## InAl3S4 (P63mc)
MACE-MPA-0+D3(BJ) (machine-learned potential) results
second-order elastic constant C44: 8.98 GPa
ν_H: 0.266

## AlInPSb (P-4m2)
PET-MAD-S 1.6 (machine-learned potential) results
second-order elastic constant C44: 37.95 GPa
ν_H: 0.285
Vickers hardness (empirical model): 4.384 GPa
longitudinal wave speed c_L in a polycrystal: 4.639 km/s
transverse sound velocity v_t of the polycrystalline aggregate: 2.544 km/s
elastic Debye temperature θ_D: 280.6 K